First-principles data

1. YNbN2 (yttrium niobium nitride) (Pnma, orthorhombic), V_N^0 (next to 2 Nb), 32-atom cell, from the pure elements: PET-OMat-S (machine-learned potential) formation energy 3.0 eV
2. CaAu4Ag2 intermetallic (I4/mmm, tetragonal), V_Au^0, 28-atom cell, from the pure elements: PET-MAD-S 1.6 (machine-learned potential) formation energy 0.8 eV
3. YScAgIn intermetallic (F-43m, cubic), Y_In^0, 32-atom cell, from the pure elements: r2SCAN+SOC formation energy 3.1 eV
4. Ca2Ni3CuGa4 intermetallic (P-4m2, tetragonal), V_Ni^0 (5-fold site), 30-atom cell, from the pure elements: DFT-PBEsol formation energy 0.7 eV